Computed values

| crystal | symmetry | case | functional | remark | ¹⁸³W hyperfine tensor principal value of smallest magnitude [MHz] | intermediate-magnitude principal value of A(¹⁸³W) [MHz] | largest-magnitude principal value of the ¹⁸³W hyperfine tensor [MHz] |
|---|---|---|---|---|---|---|---|
| InGaZnO4 (IGZO) | P2/m | N(O)-W(In) pair, Ga and Zn ordered in rows, charge +1, spin 1/2, on the In site with 6 O at a mean 2.19 Å and the O site with 1 Ga and 3 In at a mean 2.15 Å, about Cs symmetry, nucleus: W with 1 N at 1.80 Å and 5 O at 2.02 to 2.33 Å, part of the defect and with the most spin | DFT-HSE06 | transition-metal guests' couplings missed their lab check; sensitive to the k-mesh; much of the isotropic part may be the PAW potential's error; the PAW potential made test molecules' isotropic parts too large; rough, as it's sensitive to the k-mesh; the orbital term is left out, and may be large; the isotropic part lacks core polarization; in a test radical the isotropic part was over 25% off the all-electron value | -53.9 | -61.1 | -156 |
| HfZrO4 (HZO) | Pc | F(O)-W(Hf) pair, polar orthorhombic phase, Hf and Zr in alternate (001) planes, charge -1, spin 1, on the O site with 2 Hf and 1 Zr at a mean 2.11 Å, about C1 symmetry, nucleus: W with 5 O at 2.05 to 2.25 Å, 1 F at 2.32 Å and 1 Zr at 2.81 Å, part of the defect and with the most spin | DFT-HSE06 | transition-metal guests' couplings missed their lab check; much of the isotropic part may be the PAW potential's error; the PAW potential made test molecules' isotropic parts too large; the orbital term is left out, and may be large; the isotropic part lacks core polarization; in a test radical the isotropic part was over 25% off the all-electron value | -136 | -155 | -163 |